First-principles data

When BaHfS3 [Cmcm] is calculated with HISS, the computed band gap is 1.58 eV.